First-principles data

the gas-phase reaction InMe3(PH3) → InMe3 + PH3 was studied in PBE0-D3(BJ), where its initial-state In-P bond length for the ligand that is lost equals 2.880 Å, its total Wiberg-Mayer bond order to the leaving ligand equals 0.39, its relaxed force constant of the cleaved bond, before cleavage equals 25 N/m, its total Bader charge of the departing ligand in the reactant complex equals 0.09 e and its D_e to unrelaxed fragments equals 44 kJ mol⁻¹.